Q: What does r²SCAN+rVV10 give for restructured clean m-ZrO2(001) after substituting 2 Br for each of 2.8 O atoms per nm² (1.07 nm^2 surface supercell) (remark: a rebuilt layer, which a real surface needn't reach; from a provisional projection)?
A: The average ICOHP of the Br-Zr bonds for added Br coordinated to 2 Zr is -2.82 eV and the mean bromine–zirconium bond order (ICOBI) for added bromine bound to 2 Zr is 0.49.